Simulation summary

DFT (r2SCAN) gives a (110) slab of molybdic anhydride (space group Pna2₁, No. 33) (terminated by 2 O over Mo₂O₃) a theoretical gap at face of 1.80 eV. DFT (r2SCAN) gives a (101) slab of LaRhS₃ (space group Pnma, No. 62) (terminated by S over La) a theoretical gap at face of 0.55 eV. DFT (r2SCAN) predicts that a (111̄) slab of BiO₅PbV (space group C2/m, No. 12) (terminated by Pb over O) has a theoretical gap at face of 2.82 eV. DFT (r2SCAN) gives a (201̄) slab of zinc diazide (space group C2, No. 5) (terminated by a half layer of N over N) a theoretical gap at face of 2.87 eV. DFT (r2SCAN) gives a (101) slab of CuLi₂O₈W₂ (space group P1̄, No. 2) (terminated by Li over O and O) a theoretical gap at face of 1.46 eV. r²SCAN+rVV10 predicts that a (0001) slab of ordered GaSe₀.₅S₀.₅ (space group P3̄m1, No. 164) (terminated by Se over Ga) has a theoretical gap at face of 1.70 eV. DFT (r2SCAN) gives a (111̄) slab of BiLaO₄ (space group C2/c, No. 15) (terminated by O over Bi) a theoretical gap at face of 1.31 eV. DFT (r2SCAN) gives a (112̄0) slab of CuPt-ordered GaAs₀.₅P₀.₅ (space group R3m, No. 160) (terminated by Ga₂AsP over Ga₂AsP) a theoretical gap at face of 1.16 eV. DFT (r2SCAN) gives a (101̄) slab of double perovskite O₆SbSmSr₂ (terminated by O over O and O) (remark: 4f levels left out) a theoretical gap at face of 2.98 eV. DFT (r2SCAN) gives a (011) slab of orthorhombic indium orthovanadate (terminated by 2 O over 2 O and V) a theoretical gap at face of 2.93 eV. r²SCAN+U predicts that the (100) surface of orthorhombic FeGaO3 (space group Pna21) (ending in O (out of 3 O) over 2 O (out of 3 O) and Fe2Ga2O3) has a theoretical gap at face of 0.81 eV. DFT (r2SCAN) gives a (111̄) slab of Li₄N₆Si₂Sr₃ (space group C2/m, No. 12) (terminated by Li over LiSrN) a theoretical gap at face of 1.21 eV. DFT (r2SCAN) predicts that a (100) slab of CuOSbSe₂Sr (space group P2₁/m, No. 11) (terminated by Se over Sb) has a theoretical gap at face of 0.82 eV. DFT (r2SCAN) predicts that a (101̄2) slab of AgScSe₂ (space group P3̄m1, No. 164) (terminated by Se over AgSc) has a theoretical gap at face of 0.98 eV. r²SCAN+rVV10 predicts that a (1̄11) slab of C₂H₁₂F₆N₂O₆P₂U₂ (space group P1̄, No. 2) (terminated by H over HF) has a theoretical gap at face of 0.98 eV. r²SCAN+rVV10 predicts that a (101̄1) slab of Bi₂Ca₂Sr (space group P3̄m1, No. 164) (terminated by Ca over Bi) has a theoretical gap at face of 1.42 eV.